DFT results

V$_2$Pb (space group I4/mmm), on the lattice of V2Sn by HSE06 hybrid DFT -> N(E) within ~0.2 eV of E$_F$ 0.379 states/eV per atom, avg. Fermi velocity v$_F$ 4.809 10⁵ m/s
MoTe2, sheet by HSE06 hybrid DFT -> N(E) within ~0.2 eV of E$_F$ 0.097 states/eV per atom
MoRu$_3$ (space group Pmm2), +2% uniaxial strain along [010] by DFT (PBEsol) -> N(E) within ~0.2 eV of E$_F$ 0.919 states/eV per atom, avg. Fermi velocity v$_F$ 4.604 10⁵ m/s, energy difference ΔE with respect to the unstrained lattice 8.995 meV per atom, uniaxial stress σ (positive in tension) 10.26 GPa
W$_3$Co$_2$Cu$_3$ (space group P-62m), on the lattice of Ti3Co2Cu3 by BLYP (remark: doubtful: the average over energy may be far from the value at the Fermi level itself, and can even change the other way) -> N(E) within ~0.2 eV of E$_F$ 0.865 states/eV per atom
ZrNi$_2$Si$_2$ (space group I4/mmm), +4.5% shear strain between [100] and [001] by mBEEF -> N(E) within ~0.2 eV of E$_F$ 0.530 states/eV per atom
La$_4$ZnAg$_5$ (space group Amm2) by DFT (PBEsol) -> N(E) within ~0.2 eV of E$_F$ 0.784 states/eV per atom, G$_{Hill}$ 18.88 GPa, E$_{VRH}$ 50.78 GPa, ν$_{VRH}$ 0.345, longitudinal acoustic velocity (polycrystalline average) 3.186 km/s, aggregate shear-wave velocity V$_S$ 1.551 km/s
FeIr$_6$Cu (space group P4/mmm), -3.6% uniaxial strain along [110] by HSE12s -> N(E) within ~0.2 eV of E$_F$ 0.642 states/eV per atom, near-E$_F$ spin polarization -30.76 %, largest on-site spin moment 3.817 μ_B
γ-MnS (space group P63mc), at 1 GPa by DFT (PBEsol) (remark: not the ground state) -> N(E) within ~0.2 eV of E$_F$ 0.544 states/eV per atom, avg. Fermi velocity v$_F$ 1.982 10⁵ m/s, near-E$_F$ spin polarization -45.41 %, largest on-site spin moment 4.235 μ_B, magnetocrystalline anisotropy energy (positive for an easy axis) -0.010 meV per atom, magnetocrystalline anisotropy energy per unit volume (positive values favor an easy axis) -0.080 MJ/m³; vs expt.: MnS (wurtzite, P63mc) at ambient pressure: ordered moment 5 μB (for Mn)
HfNiGa (space group P-62m) by rev-vdW-DF2 -> N(E) within ~0.2 eV of E$_F$ 0.327 states/eV per atom
PtCoCu$_6$ (space group P4/mmm), +2.4% biaxial strain in the (001) plane, other dimensions held by DFT (PBEsol) -> N(E) within ~0.2 eV of E$_F$ 0.832 states/eV per atom, near-E$_F$ spin polarization -59.58 %, largest on-site spin moment 1.496 μ_B, average in-plane stress (tensile positive) 8.234 GPa
RhPtAl$_2$ (space group Fm-3m) by SCAN+rVV10 -> N(E) within ~0.2 eV of E$_F$ 0.632 states/eV per atom, avg. Fermi velocity v$_F$ 4.810 10⁵ m/s
Co$_3$Ru$_2$ (space group P4/mmm) by r2SCAN meta-GGA -> N(E) within ~0.2 eV of E$_F$ 1.133 states/eV per atom, near-E$_F$ spin polarization -21.10 %, G$_{Hill}$ 106.4 GPa, E$_{VRH}$ 270.3 GPa, stiffness matrix element C11 347.0 GPa, stiffness matrix element C12 94.90 GPa
CsReCl$_6$ (space group R-3m), at 3 GPa by TASK -> N(E) within ~0.2 eV of E$_F$ 0.511 states/eV per atom, near-E$_F$ spin polarization 100 %, largest on-site spin moment 1.911 μ_B
MnFe$_2$PdCo$_2$ (space group P4mm) by HSE06 hybrid DFT -> N(E) within ~0.2 eV of E$_F$ 0.288 states/eV per atom, near-E$_F$ spin polarization -26.97 %, largest on-site spin moment 4.010 μ_B
Au$_4$Ga$_3$Bi$_3$ (space group P3m1) by DFT (PBEsol) -> N(E) within ~0.2 eV of E$_F$ 0.389 states/eV per atom
ZrAg$_3$S$_4$ (space group P-43m) by OFR2 -> N(E) within ~0.2 eV of E$_F$ 0.896 states/eV per atom